- α-cristobalite SiO<sub>2</sub>(101) slab with 4.9 single Si–OH groups per square nanometer of surface, reaction O-TaCl4* + H2 → O-TaHCl3* + HCl (co-reactant's ligand exchange; following O-H* + TaCl5 → O-TaCl4* + HCl; the grafted Ta is bonded to one O and one OH of the surface), 1.63 nm² cell: HSE06-D3(BJ)//r2SCAN+rVV10 (remark: not checked against measurements) binding energy of the reactant to the surface (negative if bound) -0.12 eV, reaction energy with reactants and products at infinite separation 1.17 eV, final-state energy with the by-product desorbed, referenced to the isolated reactants (best site found) 1.10 eV, reaction energy from isolated reactants to adsorbed products (before desorption) 0.88 eV, gaseous product desorption energy 0.30 eV